Calculated properties

Task: estimate the PBEsol ΔSCF on HSE06 geometries result for a Si atom (bonded to 4 O at 1.57 to 1.88 Å; 1.7 Å from the defect's centre; 3.8 Å into the amorphous SiO2 from the interface) at an O vacancy (charge +2; 4.6 Å into the amorphous SiO2 from the interface) in a stack of monoclinic HfO$_{2}$(001) slab supported on non-crystalline SiO$_{2}$ (remark: atoms' shifts narrowly missed their lab check; one small model of the interface; a final state kept from drawing electrons into an empty level; the frozen core made Si's shifts 12% too large in test molecules).
Answer: screening part of the defect-induced Si 2p core-level shift (same atom, with vs. without the defect) -0.17 eV

Task: estimate the PBEsol ΔSCF on HSE06 geometries result for a Si atom (bonded to 4 O at 1.61 to 1.62 Å; bonded to the added O; 3.4 Å into the amorphous SiO2 from the interface) at interstitial O (charge -1; spin moment 1 μB; 4.1 Å into the amorphous SiO2 from the interface) in a stack of SiO$_{2}$/Si(001) under 1.5% biaxial compressive strain (remark: atoms' shifts narrowly missed their lab check; one small model of the interface; includes a wider rearrangement of the stack; atoms move off their sites; a lower structure may be missing; the frozen core made Si's shifts 12% too large in test molecules; includes this model's interface dipole).
Answer: final-state contribution to the Si 2p core-level shift relative to the mean line inside defect-free Si 2.09 eV